Calculated properties

A (10$\bar{1}$1)-oriented surface of GdScO$_{3}$ (gadolinium scandium oxide) in No. 194 (top layer a half layer of Gd, then 2 O) was studied in DFT (r2SCAN), where its E$_{surf}$ equals 1.26 J/m2.

InCrBr6 in C2 was studied in r2SCAN+U+rVV10, where its calculated VBM–CBM gap equals 2.26 eV.

Within r2SCAN with HSE06 band edges, a La antisite on the Cu site (La$_\text{Cu}$) in Cu1 La1 O1 S1 in No. 129 (remark: further charges may be stable) is found to have a number of unpaired electrons per defect of charge +2 of 0.00, a number of unpaired electrons per defect of charge +1 of 1, a number of unpaired electrons per defect of charge -2 of 0.00, a number of unpaired electrons per defect of charge -3 of 1 and a number of unpaired electrons per defect of charge -4 of 0.00.

A (100)-oriented surface of Ba2 N1 O3 Ta1 in No. 63 (top layer BaO, then TaON, from the bulk band edges) was studied in hybrid DFT (HSE06), where its electron affinity χ equals 0.71 eV.